Calculated properties

At the DFT-r2SCAN level, interstitial C at the coincidence interface of C54 TiSi2(001) with Si-terminated 3C-SiC(111) (one solute atom per 0.59 nm², matched at 3:7 surface cells, rotated by 10.7°, SiC strained by 1.6% and 1%, with a the shortest axis and c the longest) (remark: not checked against measurements; an idealized interface, with no sites tried inside the SiC) shows a free-surface segregation energy from an interstitial site in bulk TiSi₂ (negative if bound), solute on the TiSi₂ fracture surface of -2.01 eV. According to DFT-r2SCAN, interstitial O at the coherent interface of C54 TiSi2(001) with O-terminated α-quartz SiO2(0001) (one solute atom per 0.59 nm², matched at 1:1 surface cells, rotated by 0.1°, SiO2 strained by -2.9% and -3.4%, with a the shortest axis and c the longest) (remark: not checked against measurements; an idealized interface, with no sites tried inside the SiO2; the fracture surfaces are metastable; the host has moments that may be an artifact; the conductor would break within itself first; the bare oxygen-rich face may have a lower form) has a free-surface segregation energy from an interstitial site in bulk TiSi₂ (negative if bound), solute on the TiSi₂ fracture surface of -3.66 eV. According to DFT-r2SCAN, interstitial O at the coincidence interface of C54 TiSi2(001) with Ru(0001) (1 solute atom per 0.79 nm², 1:3 surface cell match, 29.9° rotation, Ru strained by 2% and 1.4%, a < b < c setting) (remark: not checked against measurements; an idealized interface, with no sites tried inside the Ru; the conductor would break within itself first) has a free-surface segregation energy from an interstitial site in bulk TiSi₂ (negative if bound), solute on the TiSi₂ fracture surface of -2.88 eV. At the DFT-r2SCAN level, interstitial C at the metastable form of the coincidence interface of C54 TiSi2(001) with N-terminated TiN(111) (1 solute atom/1.38 nm², supercell matching 7:19 surface cells, rotation θ = 4.2°, ε(TiN) = -3.1%, -3.6%, with a < b < c) (remark: not checked against measurements; an idealized interface, with no sites tried inside the TiN; the clean interface may be only metastable; the fracture surfaces are metastable; the host has moments that may be an artifact; the conductor would break within itself first) shows a free-surface segregation energy from an interstitial site in bulk TiSi₂ (negative if bound), solute on the TiSi₂ fracture surface of -2.14 eV.